Simulation summary

1. LaYO3 (space group R-3): WC atomic volume 15.8 Å³ per atom
2. cubic TaRu2Fe(110) slab (space group Fm-3m, No. 225), 8.6 Å thick film: LDA DOS near EF (about ±0.2 eV) 0.930 states/eV per atom, spin polarisation near the Fermi level -11.95 %, largest local spin magnetic moment μ_spin 2.931 μ_B
3. trigonal La2Pd6B (space group P-3m1, No. 164): SevenNet-0 (machine-learned potential) incompressibility 102 GPa
4. trigonal HfZrTaS6 (space group P312, No. 149), 2D sheet, layer number N = 1: vdW-DF-cx (remark: doubtful: it includes the strain energy of another functional's geometry) formation energy from the elements -1.49 eV per atom